Calculated properties

* gas-phase dissociative electron attachment e⁻ + SiPhCl3 → SiPhCl2 + Cl⁻: ωB97M-V//ωB97X-D3(BJ) (remark: not checked against measurements) thermochemical threshold E$_{th}$(0 K) 1.23 eV
* gas-phase negative ion formation via e⁻ + AuF$_{2}$ → AuF⁻ + F: r2SCAN-D4//ωB97X-D3(BJ) (remark: not checked against measurements; includes a large, rough spin-orbit shift) thermochemical threshold E$_{th}$(0 K) 1.26 eV
* gas-phase dissociative electron attachment e⁻ + FeCp(SiH3)(CO) → FeCp(CO)⁻ + SiH3: B2GP-PLYP-D3(BJ)//ωB97X-D3(BJ) (remark: not checked against measurements; spin-contaminated) thermochemical threshold E$_{th}$(0 K) 1.70 eV
* the gas-phase dissociative ionization e⁻ + MgCl(NMe2) → MgCl + NMe2⁺ + 2 e⁻: CCSD(T)//ωB97X-D3(BJ) (remark: not checked against measurements; a ground state's spin is unsure; the ion is taken intact, though it has a lower isomer) thermochemical threshold E$_{th}$(0 K) 11.88 eV
* gas-phase dissociative ionization e⁻ + Al(vinyl)Cl2 → AlCl2⁺ + C2H3 + 2 e⁻: B2GP-PLYP-D3(BJ)//ωB97X-D3(BJ) (remark: not checked against measurements) thermochemical threshold E$_{th}$(0 K) 11.73 eV
* the gas-phase dissociative electron attachment e⁻ + SnF(NH2)3 → SnF(NH2)2 + NH2⁻: ωB97M-V//ωB97X-D3(BJ) (remark: not checked against measurements) thermochemical threshold E$_{th}$(0 K) 2.45 eV
* the gas-phase ion-pair formation e⁻ + AlMe(nBu) → AlMe⁺ + nBu⁻ + e⁻: ωB97M-V//ωB97X-D3(BJ) (remark: not checked against measurements) thermochemical threshold E$_{th}$(0 K) 9.32 eV
* the gas-phase dissociative electron attachment e⁻ + GaCl3(thf) → GaCl2(thf)⁻ (as loosely held pieces) + Cl, thf: tetrahydrofuran: r2SCAN-D4//ωB97X-D3(BJ) (remark: not checked against measurements) thermochemical threshold E$_{th}$(0 K) 2.01 eV
* gas-phase dissociative electron attachment e⁻ + NEtMe2 → CH3N(CH2)CH2CH3 + H⁻, parent molecule: ethyldimethylamine: PBE0-D3(BJ)//ωB97X-D3(BJ) (remark: not checked against measurements) thermochemical threshold E$_{th}$(0 K) 3.14 eV
* dissociative electron ionisation of an isolated TaCl$_{4}$I molecule giving neutral TaCl$_{3}$I, Cl⁺ and 2 outgoing electrons: CCSD(T)//ωB97X-D3(BJ) (remark: not checked against measurements) thermochemical threshold E$_{th}$(0 K) 16.45 eV
* gas-phase dissociative ionization e⁻ + TiCp(NMe2)3 → Ti(NMe2)3⁺ + Cp + 2 e⁻: ωB97M-V//ωB97X-D3(BJ) (remark: not checked against measurements) thermochemical threshold E$_{th}$(0 K) 9.03 eV
* the gas-phase dissociative ionization e⁻ + Zr(OMe)4(NH3) → Zr(OMe)4 + NH3⁺ + 2 e⁻: PBE0-D3(BJ)//ωB97X-D3(BJ) (remark: not checked against measurements) thermochemical threshold E$_{th}$(0 K) 10.51 eV
* the gas-phase dissociative ionization e⁻ + AlMe(OMe) → Al(OMe)⁺ + CH3 + 2 e⁻: PBE0-D3(BJ)//ωB97X-D3(BJ) (remark: not checked against measurements) thermochemical threshold E$_{th}$(0 K) 10.14 eV
* gas-phase negative ion formation via e⁻ + YCl$_{3}$(C$_{2}$H$_{4}$) → YCl$_{2}$(C$_{2}$H$_{4}$)⁻ + Cl: B2GP-PLYP-D3(BJ)//ωB97X-D3(BJ) (remark: not checked against measurements) thermochemical threshold E$_{th}$(0 K) 3.09 eV
* gas-phase negative ion formation via e⁻ + ZrOCl$_{2}$ → ZrCl$_{2}$⁻ + O: PBE0-D3(BJ)//ωB97X-D3(BJ) (remark: not checked against measurements) thermochemical threshold E$_{th}$(0 K) 6.10 eV
* the gas-phase dissociative ionization e⁻ + BH(PH3) → B(PH3)⁺ + H + 2 e⁻: B2GP-PLYP-D3(BJ)//ωB97X-D3(BJ) (remark: not checked against measurements) thermochemical threshold E$_{th}$(0 K) 10.70 eV
* gas-phase ion-pair formation e⁻ + AlMe2Cl → AlMeCl⁺ + CH3⁻ + e⁻: r2SCAN-D4//ωB97X-D3(BJ) (remark: not checked against measurements) thermochemical threshold E$_{th}$(0 K) 10.46 eV
* gas-phase dissociative ionization e⁻ + MoOCl(OtBu) → MoO(OtBu)⁺ + Cl + 2 e⁻: PBE0-D3(BJ)//ωB97X-D3(BJ) (remark: not checked against measurements) thermochemical threshold E$_{th}$(0 K) 11.78 eV
* gas-phase EI fragmentation pathway Ru(CO)$_{2}$(NH$_{3}$) + e⁻ → [Ru(CO)$_{2}$]⁺ + NH$_{3}$ + 2e⁻: PBE0-D3(BJ)//ωB97X-D3(BJ) (remark: not checked against measurements) thermochemical threshold E$_{th}$(0 K) 8.87 eV
* the gas-phase dissociative electron attachment e⁻ + ZrCl2(NMe2) → ZrCl(NMe2)⁻ + Cl: PBE0-D3(BJ)//ωB97X-D3(BJ) (remark: not checked against measurements) thermochemical threshold E$_{th}$(0 K) 4.67 eV
* the gas-phase dissociative ionization e⁻ + PO(OMe) → PO + OCH3⁺ (rearranged) + 2 e⁻: B2GP-PLYP-D3(BJ)//ωB97X-D3(BJ) (remark: not checked against measurements) thermochemical threshold E$_{th}$(0 K) 11.44 eV
* the gas-phase dissociative electron attachment e⁻ + Y(vinyl)Cl2 → Y(vinyl)Cl + Cl⁻: CCSD(T)//ωB97X-D3(BJ) (remark: not checked against measurements) thermochemical threshold E$_{th}$(0 K) 1.84 eV
* BBr$_{3}$⁻ + CO⁺ ion-pair channel of gas-phase BBr$_{3}$(CO) under electron impact: PBE0-D3(BJ)//ωB97X-D3(BJ) (remark: not checked against measurements) thermochemical threshold E$_{th}$(0 K) 13.27 eV
* capture of a free electron by vapor-phase RhCl2(OH) with dissociation to RhCl2⁻ + OH: ωB97M-V//ωB97X-D3(BJ) (remark: not checked against measurements; a ground state's spin is unsure) thermochemical threshold E$_{th}$(0 K) -1.29 eV